{"formula": "CH3C(CH)C(CH2)CH2 adsorbed on Ru(10-15)", "xc": "rev-vdW-DF2", "remark": "this method missed its lab check", "formation energy referenced to gas-phase CH₄ and H₂ [eV]": 3.56}